Calculated properties

At the AM05 level, a neutral Ir vacancy (V(Ir)) in IrRhCuSi (No. 216) (32-site supercell) shows an electronic density of states near the Fermi level (within about 0.4 eV) of 0.458 states/eV per atom.
According to TM, a Nb dopant on a Zr site (Nb(Zr)) in cubic MgZrF6 (1 in every 4 substituted) has a total spin moment per cell of 1 μB and a largest local spin magnetic moment μ_spin of 0.809 μB.
According to rVV10, a sheet of PoHgSe2 (No. 12) (number of layers: 2) has a CBM depth below vacuum of 4.45 eV.
According to hybrid DFT (HSE06), a Cl dopant on a S site (Cl(S)) (next to 4 Zn) in Mg2Zn3S4Se (No. 119) (1 in every 12 substituted) (remark: doubtful: it includes the strain energy of another functional's geometry) has an energy of substitution of 2.07 eV.
At the HISS+SOC level, a (001) film of Mg2Zr2Zn (about 10 Å thick (on the ordered crystal's own axes), with Cd for the outermost Mg) shows an E_vac − E_F of 3.48 eV.
At the hybrid DFT (HSE06) level, a neutral In vacancy (V(In)) (site 5 of 6) in In2NP (No. 8) (36-atom cell, chemical potentials of the pure elements) (remark: doubtful: it includes the strain energy of another functional's geometry) shows a ΔE_f of 5.09 eV.
According to DFT (r2SCAN), LaW2Si2C (No. 123) has an electronic density of states near the Fermi level (within about 0.4 eV) of 0.402 states/eV per atom.
According to vdW-DF3-opt2, the (010) surface of Sr2PdGe2 (C2/m) (6.6 Å film) has an E_vac − E_F of 3.55 eV.